Calculated properties

We ran r²SCAN on CoNi3Au2Sn8 intermetallic (space group Pm) (lattice parameters set to CoPd3Au2Sn8 values) and found that its average nearest-neighbor distance is 2.689 Å and its mean Ni-site bond distance (CN = 8) is 2.727 Å.
We ran MACE-MPA-0 (machine-learned potential) on iron palladium manganese nitride (FePdMn2N) (space group P4/mmm) and found that its compression modulus is 143 GPa.
We ran DFT-LDA on FeV2TeS5 (space group Cm) and found that its magnetization M is 0.20 μB/atom.
We ran LAK on hafnium zirconium titanium silicide (HfZrTi2Si8) (space group Pm) (remark: doubtful: it includes the strain energy of another functional's geometry) and found that its formation energy from the elements is -0.44 eV atom⁻¹.
When SiSb4Se7 (space group P-3m1) is calculated with r²SCAN (remark: doubtful: it includes the strain energy of another functional's geometry), the formation energy from the elements is -0.19 eV atom⁻¹.
When Nb2Ta2S7Te (space group Pm) is calculated with HSEsol, the theoretical bandgap is 0.00 eV.
When MgPb3S3Se (space group R3m) (+3% biaxial strain in the (0001) plane) is calculated with PET-MAD-S 1.6 (machine-learned potential), the total energy per atom referenced to zero strain is 11.02 meV per atom and the mean biaxial stress (tension positive) is 2.296 GPa.
We ran DFT-LDA on Mo3Cu intermetallic (space group Pm-3n) and found that its near-Fermi-level density of states (DOS, window half-width ≈ 0.2 eV) is 0.839 states/eV per atom.
We ran GGA-PBEsol on lanthanum scandium niobium silicide (LaScNb2Si2) (space group Ima2) (lattice parameters set to LuScNb2Si2 values) and found that its theoretical bandgap is 0.00 eV.
When rubidium chromium selenide (RbCrSe2) (space group R-3m) (++−− spin pattern) is calculated with GGA-PBEsol, the largest atomic spin magnetic moment is 2.876 μB and the total energy with respect to the solution started from parallel spins is 58.42 meV per Cr atom.
When AlB2-type niobium diboride (space group P6/mmm) (+1.2% biaxial strain parallel to (10-10)) is calculated with SG4, the volume is 9.2 Å^3/atom.
We ran AM05 on VNiSi (space group Pnma) and found that its near-Fermi-level density of states (DOS, window half-width ≈ 0.4 eV) is 0.800 states/eV per atom.
When Na2SnS2Te (space group Imm2) is calculated with PBEsol0, the theoretical minimum direct band gap is 3.069 eV.
We ran DFT-LDA on strontium zinc silicide (Sr3Zn4Si2) (space group C2/m) (+1.5% biaxial strain parallel to (001)) and found that its near-Fermi-level density of states (DOS, window half-width ≈ 0.2 eV) is 0.412 states/eV per atom, its total energy per atom referenced to zero strain is 3.924 meV per atom and its mean biaxial stress (tension positive) is 1.780 GPa.
We ran r2SCAN+D3(BJ) on C3F6 (space group P-1) (under 4 GPa) (remark: without LO-TO splitting) and found that its maximum zone-center phonon frequency (no LO-TO splitting) is 1837 cm^-1.
When Y3GeC (space group Pm-3m) is calculated with rSCAN, the near-Fermi-level density of states (DOS, window half-width ≈ 0.2 eV) is 0.422 states/eV per atom.
We ran AM05 on MoRu2 (space group C2/m) (+2% uniaxial strain along [100]) and found that its volume is 14.1 Å^3/atom.
When hafnium telluride (Hf5Te4) (space group I4/m) (applied [001]–[100] shear of +1.5%) is calculated with DFT-LDA, the near-Fermi-level density of states (DOS, window half-width ≈ 0.2 eV) is 0.559 states/eV per atom.
We ran GGA-PBEsol on MoCo3 (space group I4/mmm) (on the lattice of CrCo3) and found that its near-Fermi-level density of states (DOS, window half-width ≈ 0.2 eV) is 1.074 states/eV per atom, its average vF is 2.420 10⁵ m/s, its spin polarization near EF is -6.26 % and its largest atomic spin magnetic moment is 0.623 μB.
When AuVF6 (space group R-3) is calculated with RPA@r2SCAN, the formation energy from the elements is -2.01 eV atom⁻¹.
We ran DFT-LDA on IrNi5 intermetallic (space group P-62m) (-0.75% biaxial strain parallel to (0001)) and found that its volume is 10.7 Å^3/atom.
When Cs2MgZnAg2S4 (space group C222) is calculated with mBJ, the lowest photon energy hν with α ≥ 10 μm⁻¹ is 4.128 eV, the reflectance (589 nm) is 12.37 %, the real refractive index (589 nm) is 2.085, the optical constant k at λ = 589 nm is 0.000, the real refractive index (193 nm) is 1.872 and the optical constant k at λ = 193 nm is 1.252.
We ran vdW-DF2 on SmSeF (space group P4/nmm) and found that its magnetization M is 1.69 μB/atom.
We ran r²SCAN on ZrTiAs2Se2 (space group C2/m) and found that its near-Fermi-level density of states (DOS, window half-width ≈ 0.4 eV) is 0.214 states/eV per atom and its energy per atom referenced to the Imm2 atomic arrangement is 1.638 meV per atom.